formula; space group; case; method; result
rock-salt YbO; -; treated as non-magnetic; r²SCANh; density 11.30 g/cm³
Ba6ThO8; Fm-3m; -; r2SCAN; "density 5.93 g/cm³; energy above competing phases 32 meV/atom; cohesive energy 5.75 eV/atom"
HgPdP2O7; C2/c; -; r2SCAN; "density 5.23 g/cm³; energy above competing phases -5 meV/atom; cohesive energy 4.50 eV/atom"
ZrMn3Pd12; P4/mmm; -; r2SCAN; "density 10.49 g/cm³; energy above competing phases 5 meV/atom; cohesive energy 4.52 eV/atom; states at Fermi level 0.62 per eV per atom"
La3Ga4; Immm; -; r2SCAN; "density 6.27 g/cm³; energy above competing phases 1 meV/atom; cohesive energy 4.05 eV/atom; states at Fermi level 0.51 per eV per atom"
Ac2PtTe; P6_3/mmc; -; r²SCAN+rVV10; "density 9.40 g/cm³; energy above competing phases 13 meV/atom; cohesive energy 5.56 eV/atom; states at Fermi level 0.22 per eV per atom"
inverse perovskite Ba3PbO; -; -; r²SCAN+rVV10; "density 6.50 g/cm³; cohesive energy 4.17 eV/atom; states at Fermi level 0.023 per eV per atom"
HfSiS; P4/nmm; -; r2SCAN; "density 7.94 g/cm³; energy above competing phases -74 meV/atom; cohesive energy 5.92 eV/atom; states at Fermi level 0.12 per eV per atom"